DFT results

Compound & Symmetry & System & Method & Remark & Result & expt. \\
\hline
Cu2AuSn & F-43m & - & r²SCAN & - & volume 16 Å^3/atom & - \\
Ru2FeSn & Fm-3m & +2.4% biaxial strain in the (001) plane & SevenNet-l3i5 (machine-learned potential) & - & E$_{strain}$ 6.435 meV atom⁻¹; mean in-plane stress σ$_{∥}$ (positive = tensile) 2.880 GPa & - \\
MnGa$_{2}$PbO$_{6}$ & P-6m2 & - & GGA-PBE & - & D(E) averaged from about 0.2 eV below to about 0.2 eV above E$_{F}$ 0.140 states/eV per atom; spin polarization near E$_{F}$ 8.87 %; largest local magnetic moment (spin contribution) 3.105 Bohr magnetons & - \\
Sn$_{2}$HfGeN$_{4}$ & Cm & - & PET-OMat-S (machine-learned potential) & without LO-TO splitting & highest-frequency Γ mode without LO–TO splitting 751 cm^-1 & - \\
MnLi & Pm-3m & - & GGA-PBE & not the ground state & magnetization M 1.8 μB/atom & - \\
Hf$_{3}$Zr$_{2}$N$_{5}$ & R-3m & - & SCAN & - & D(E) averaged from about 0.2 eV below to about 0.2 eV above E$_{F}$ 0.316 states/eV per atom & - \\
SiGe$_{7}$ & Amm2 & +2% uniaxial strain along [010] & r²SCAN & - & calculated minimum direct band gap 0.435 eV & - \\
ReRu$_{9}$ & P-6m2 & +1% biaxial strain in the (0001) plane & LDA & - & volume 13 Å^3/atom & - \\
SnSi$_{2}$Ge$_{3}$ & I-4m2 & +1.5% biaxial strain in the (001) plane, other dimensions held & GGA-PBEsol & - & lowest optical-branch frequency at the BZ center (negative for an imaginary mode) 62.34 cm^-1 & - \\
SnSi$_{3}$ & Pmma & on the lattice of GeSi3 & GGA-PBEsol & - & D(E) averaged from about 0.2 eV below to about 0.2 eV above E$_{F}$ 0.118 states/eV per atom & - \\
HfZrBi$_{2}$Br$_{2}$ & - & atomically thin sheet & GGA-PBE & - & D(E) averaged from about 0.2 eV below to about 0.2 eV above E$_{F}$ 0.512 states/eV per atom & - \\
ScCl$_{3}$ & R-3 & +1.5% biaxial strain in the (0001) plane & r2SCAN+rVV10 & - & hole effective mass (harmonic mean over directions) 1.414 m₀; E$_{strain}$ 2.209 meV atom⁻¹; mean in-plane stress σ$_{∥}$ (positive = tensile) 0.903 GPa & - \\
Sn$_{3}$PO$_{4}$F$_{3}$ & R3 & +1% biaxial strain in the (0001) plane & revTPSS & doubtful & hole effective mass (harmonic mean over directions) 4.641 m₀ & - \\
β-Ge3N4 & P63/m & -2.4% biaxial strain in the (0001) plane & WC & - & E$_{strain}$ 17.19 meV atom⁻¹; mean in-plane stress σ$_{∥}$ (positive = tensile) -9.342 GPa & - \\
perovskite MgGeO$_{3}$ & - & +1% biaxial strain in the (001) plane, other dimensions held & GGA-PBEsol & - & m$_{e}$* 0.37 m₀ & - \\
SrInAl$_{2}$As & P3m1 & - & GGA-PBEsol & - & formation energy from the elements -0.3 eV per atom & - \\
In$_{6}$AlAs$_{7}$ & Cm & - & r2SCAN+D3(BJ) & - & m$_{e}$* 0.03 m₀ & - \\
PbSi$_{2}$N$_{4}$ & Pm & at 10 GPa & GFN1-xTB (tight binding) & - & volume 12 Å^3/atom & - \\
Rb$_{2}$Ni$_{3}$MnF$_{12}$ & R-3m & - & PBE+U & - & a-axis length 7.248 angstrom; c-axis lattice parameter 18.27 angstrom & - \\
cubic CaVO$_{3}$ & Pm-3m & - & GGA-PBE & - & D(E) averaged from about 0.2 eV below to about 0.2 eV above E$_{F}$ 0.323 states/eV per atom; spin polarization near E$_{F}$ 13.87 % & - \\
Ni$_{2}$AuIn$_{3}$ & Cmmm & -1% uniaxial strain along [010] & GGA-PBE & - & volume 19 Å^3/atom & - \\
β-Si$_{3}$N$_{4}$ & P6$_{3}$/m & started as P63 & r2SCAN+rVV10 & - & calculated minimum direct band gap 5.145 eV & Si3N4 (c (cubic), Fd-3m): band gap 4.8 eV \\
awaruite (FeNi$_{3}$) & - & - & revPBE & - & D(E) averaged from about 0.2 eV below to about 0.2 eV above E$_{F}$ 0.742 states/eV per atom; average electron speed at the Fermi level 3.304 10⁵ m/s; spin polarization near E$_{F}$ -59.84 %; largest local magnetic moment (spin contribution) 2.929 Bohr magnetons & ordered moment 2.99 μB (Cu3Au type, for Fe, ordered state) \\
B20 NiSi & P213 & -4.5% uniaxial strain along [111], other dimensions held & GGA-PBE & - & mean nearest-neighbour distance 2.337 angstrom; minimum first-shell coordination distance d$_{min}$ of Si 2.296 angstrom; maximum first-shell bond length around silicon 2.421 angstrom & - \\
zinc-blende ZnS & F-43m & at 2 GPa & GGA-PBE & - & relative permittivity ε$_{r}$ (electronic contribution, averaged over directions) 5.904 & ZnS (zincblende, F-43m) at ambient pressure: electronic permittivity 5.07 \\
Pb$_{2}$STe & P4/mmm & - & PBE+U & doubtful: the gap is so narrow that the bands may be crossed or inverted & calculated band gap 0.1 eV & - \\
Cr7Ru6C8 & P6/m & - & GGA-PBE & - & a-axis length 9.569 angstrom; c-axis lattice parameter 2.785 angstrom & - \\
CdHgSe$_{2}$ & P3m1 & - & SevenNet-0 (machine-learned potential) & - & B$_{0}$ 43 GPa & - \\
VMoNbO6 & Cm & - & PET-OMat-S (machine-learned potential) & - & lowest optical-branch frequency at the BZ center (negative for an imaginary mode) -228.4 cm^-1 & - \\
hexagonal CdS & - & - & r2SCAN+D3(BJ) & - & calculated minimum direct band gap 1.641 eV & band gap 2.4 eV (greenockite) \\
zinc-blende FeN & F-43m & +0.5% biaxial strain in the (001) plane & r²SCAN & - & D(E) averaged from about 0.2 eV below to about 0.2 eV above E$_{F}$ 0.550 states/eV per atom; average electron speed at the Fermi level 4.065 10⁵ m/s; E$_{strain}$ 0.462 meV atom⁻¹; mean in-plane stress σ$_{∥}$ (positive = tensile) 1.532 GPa & - \\
TaCuAl2 & I4/mmm & +3.38% shear strain between [100] and [001] & optB86b-vdW & - & D(E) averaged from about 0.2 eV below to about 0.2 eV above E$_{F}$ 1.113 states/eV per atom; average electron speed at the Fermi level 2.694 10⁵ m/s; E$_{strain}$ 3.812 meV atom⁻¹; shear stress τ 2.319 GPa & - \\